| formula | system | theory | remark | result |
|---|---|---|---|---|
| reaction chd* → cyclo[CH2CHCHCHCHCH]* + H* on Ru(0001) precovered with 9.8 O per nm² | 1.02 nm² cell, chd: 1,3-cyclohexadiene | rev-vdW-DF2 | this method missed its lab check on clean surfaces' barriers; an adsorbed state may be short-lived | reverse activation barrier from the separately adsorbed products 0.59 eV |
| reaction SiH3Cl* → SiH3* + Cl* on Si-terminated C54-TiSi2(111) precovered with 10.3 Cl per nm² | 1.36 nm² cell | RPBE//rev-vdW-DF2 | the surface itself rearranges; the layer rearranges into a lower form than its reference; the layer has a lower arrangement that the search missed; the barrier may be too high, as the path starts above the reactants' lowest state; counts from the reactant's rearranged layer; the top may be too high, as its layer is in a higher form than the reactant's; may include a further rebuilding of the surface | reverse activation barrier from the separately adsorbed products 1.59 eV |
| dissociation of adsorbed N2H4 into adsorbed NH2NH and H on NH-precovered Mo(110) (12.5 NH per nm²) | 1.12 nm² cell | RPBE//rev-vdW-DF2 | the barrier may be too high, as the path starts above the reactants' lowest state | reverse activation barrier from the separately adsorbed products 1.65 eV; energy of the transition state less that on the clean surface, both relative to the gas 1.72 eV |
| elementary step SiH4* + Cl* ⟶ SiH3* + HCl* on Cl-precovered Rh(111) at 6.0 Cl per nm² | 1.01 nm² cell | r2SCAN+rVV10//rev-vdW-DF2 | the same calculation in rev-vdW-DF2 missed its lab check on clean surfaces' barriers; a bond is so stretched that an adsorbate may be little more than its pieces; an adsorbed state may be short-lived; the slab's lower magnetic state isn't used | reverse activation barrier from the separately adsorbed products 0.89 eV |
| the reaction SiH2I2* → SiHI2* + H* on Si-terminated CoSi2(111) precovered with 4.0 (Cp) per nm² | 1.49 nm² cell | optB88-vdW//rev-vdW-DF2 | the same calculation in rev-vdW-DF2 missed its lab check on clean surfaces' barriers; the layer rearranges into a higher form than its reference, and a lower one may exist | reverse activation barrier from the separately adsorbed products 0.56 eV |
| the reaction SiHCl3* → SiCl3* + H* on Si-terminated tetragonal MoSi2(112) precovered with 12.1 O per nm² | 1.24 nm² cell | optB88-vdW//rev-vdW-DF2 | the same calculation in rev-vdW-DF2 missed its lab check on clean surfaces' barriers; the surface itself rearranges; the layer rearranges into a lower form than its reference; the layer has a lower arrangement that the search missed; may include a further rebuilding of the surface; only an estimate, as no saddle converged | reverse activation barrier from the separately adsorbed products 1.23 eV |
| reaction RuO4* → RuO3* + O* on Al-terminated RuAl(100) precovered with 16.7 O per nm² | 1.07 nm² cell | r2SCAN+rVV10//rev-vdW-DF2 | the same calculation in rev-vdW-DF2 missed its lab check on clean surfaces' barriers; the surface itself rearranges; the layer rearranges into a lower form than its reference; an adsorbed state may be short-lived; the layer has a lower arrangement that the search missed; may include the slab's own magnetism; a reactant or product has no intact minimum | reverse activation barrier from the separately adsorbed products 2.83 eV |
| the reaction Sc(cyclo[CCHCHCHCH])* → Sc* + cyclo[CCHCHCHCH]* on Al/Sc-terminated Al3Sc(111) precovered with 10.3 N per nm² | 1.16 nm² cell | optB88-vdW//rev-vdW-DF2 | the same calculation in rev-vdW-DF2 missed its lab check on clean surfaces' barriers; the surface itself rearranges; the barrier may be far too high, as the path may not begin at the reactant's lowest pose; the saddle has no imaginary mode on a rigid slab; the layer rearranges into a higher form than its reference, and a lower one may exist; may include a further rebuilding of the surface | reverse activation barrier from the separately adsorbed products 1.31 eV |
| reaction Ni(CH2CHCH2)(Cp)* → Ni(cyclo[CCHCHCHCH])(CH2CHCH2)* + H* on Al/Ni-terminated NiAl(110) precovered with 12.8 Al per nm² | 0.94 nm² cell | r2SCAN+rVV10//rev-vdW-DF2 | the same calculation in rev-vdW-DF2 missed its lab check on clean surfaces' barriers; the surface itself rearranges; an adsorbed state may be short-lived | reverse activation barrier from the separately adsorbed products 2.27 eV |
| dissociation of adsorbed HF into F* and H* on Ir(111) at a F precoverage of 13.6 nm⁻² | 1.03 nm² cell | rev-vdW-DF2 | this method missed its lab check on clean surfaces' barriers; only an estimate, as no saddle converged; a reactant or product has no intact minimum | reverse activation barrier from the separately adsorbed products 1.03 eV; energy of the transition state relative to the gas-phase reactant 0.91 eV; energy of the transition state less that on the clean surface, both relative to the gas 0.57 eV |
| CH2CHCH2* → CH2CHCH* + H* on Si-precovered Co/Si-terminated CoSi(100) (13.7 Si/nm²) | 1.17 nm² cell | optB88-vdW//rev-vdW-DF2 | the same calculation in rev-vdW-DF2 missed its lab check on clean surfaces' barriers; the surface itself rearranges; the barrier may be far too high, as the path may not begin at the reactant's lowest pose | reverse activation barrier from the separately adsorbed products 1.87 eV |
| reaction CuCl* → Cu* + Cl* on Al-terminated θ-CuAl2(001) precovered with 6.8 CH3 per nm² | 1.46 nm² cell | RPBE//rev-vdW-DF2 | the surface itself rearranges; the layer rearranges into a higher form than its reference, and a lower one may exist; an adsorbed atom has sunk below the surface; the saddle has no imaginary mode on a rigid slab | reverse activation barrier from the separately adsorbed products 0.89 eV |